| formula | symmetry | method | energy separation between the two highest valence bands [eV] |
|---|---|---|---|
| PbBi<sub>4</sub>Te<sub>7</sub> | P-3m1 | r2SCAN+rVV10 | 0.03 |
| Sc2WO6 | P321 | r²SCAN | 0.00 |
| TlNbF<sub>6</sub> | R-3 | r²SCAN | 1.62 |
| CeAcTaN<sub>4</sub> | Cmcm | r²SCAN | 0.03 |
| BaAgScSe3 | P21/m | r2SCAN+rVV10 | 0.23 |
| tetragonal BiAlPd2Hf2 | I-42d | r²SCAN | 0.00 |
| C<sub>3</sub>H<sub>8</sub>N<sub>10</sub>O<sub>4</sub> | P-1 | r2SCAN+rVV10 | 0.02 |
| C<sub>22</sub>H<sub>16</sub>N<sub>2</sub>O<sub>8</sub> | P-1 | r2SCAN+rVV10 | 0.00 |
| Cs<sub>2</sub>TlLaO<sub>4</sub> | I-4 | r2SCAN+rVV10 | 0.17 |
| Rb<sub>2</sub>InHCl<sub>6</sub> | Cm | r2SCAN+rVV10 | 0.00 |
| Cs4AuIBr2 | P2/m | r2SCAN+rVV10 | 0.72 |
| Ba(OH)F | Pmn21 | r²SCAN | 0.00 |
| La<sub>3</sub>YTi<sub>4</sub>O<sub>14</sub> | R-3m | r²SCAN | 0.00 |
| C<sub>13</sub>H<sub>10</sub>Cl<sub>2</sub>O<sub>3</sub>S | P-1 | r2SCAN+rVV10 | 0.00 |
| Rb<sub>2</sub>TlRhF<sub>6</sub> | Fm-3m | r²SCAN | 0.00 |
| K2AgAsCl6 | R-3 | r2SCAN+rVV10 | 0.86 |
| yttrium sulfofluoride (YSF) | C2/m | r²SCAN | 0.23 |
| SrThP<sub>2</sub>S<sub>8</sub> | P4<sub>2</sub>/mbc | r2SCAN+rVV10 | 0.00 |
| MgGa2Br8 | C2/m | r2SCAN+rVV10 | 0.00 |
| (H3O)AsF6 | P-1 | r2SCAN+rVV10 | 0.01 |
| K2ZrSi3O9·H2O | P212121 | r²SCAN | 0.00 |
| Rb<sub>2</sub>Li<sub>3</sub>GaO<sub>4</sub> | Ibam | r²SCAN | 0.03 |
| CsRbAgSb | Ama2 | r2SCAN+rVV10 | 0.09 |
| ordered Cs<sub>0.5</sub>Na<sub>0.5</sub>AgSe | P-3m1 | r2SCAN+rVV10 | 0.00 |